interstitial O2 in a-InGaZnO4 (cooling rate 3 K/ps), void-adjacent site whose q = 0 configuration is triplet O2 with neither O metal-bound by HISS (remark: a learned potential made the glass; not checked against measurements, and a related check on crystals missed; one site in one model) -> effective Hubbard correlation energy U of the defect 0.42 eV